the reaction Hacac* → acac* + H* on Ni/Si-terminated NiSi(010) (axes b < a < c), Hacac: acetylacetone (enol), acac: acetylacetonate | harmonic transition-state theory on optB88-vdW//rev-vdW-DF2 (remark: the same calculation in rev-vdW-DF2 missed its lab check on barriers) | log10 of the forward rate constant in s⁻¹ (200 °C) 11.3 | log10 of the forward rate constant in s⁻¹ (300 °C) 11.7 | log10 of the forward rate constant in s⁻¹ (400 °C) 11.9 | log10 of the backward rate constant in s⁻¹ (300 °C, per site at unit coverages) 2.1 | log10 of the reaction probability per collision from the gas (300 °C) 0.0
bixbyite indium oxide, point defect As_O, total magnetic moment 1 μB for q = +4 and 0 μB for q = +3 | hybrid DFT (HSE06) (remark: it has rearranged away from the named sites; one charge is never the lowest (negative U); such energies were too low in their lab check) | vertical emission energy if radiative (electron capture at charge +4) 0.23 eV | vertical photoionization energy (electron release from charge +3) 2.12 eV
Ni_2/InP(110) (clean surface), minimum-energy geometry found, adsorbate–surface reaction allowed | rev-vdW-DF2 (remark: the same calculation in r2SCAN+rVV10 missed its lab check; an atom lies within the surface; includes the cost of raising sunken adatoms to the surface; it reacts with the surface, and a lower structure may well be missing) | binding energy per atom against isolated adatoms (positive if bound) 0.69 eV
reaction MoCp2Cl2* + B* → MoCp2Cl* + BCl* on Mo(110) precovered with 24.0 B per nm², surface cell area 1.75 nm² | harmonic transition-state theory on RPBE//rev-vdW-DF2 (remark: the search may have missed a lower arrangement of the layer; the path may rise further; only an estimate, as no saddle converged; may be too fast, as any rise to the separated fragments isn't counted) | log10 of the forward rate constant in s⁻¹ (200 °C, per site at unit coverages) 4.9 | log10 of the forward rate constant in s⁻¹ (300 °C, per site at unit coverages) 6.3 | log10 of the forward rate constant in s⁻¹ (400 °C, per site at unit coverages) 7.3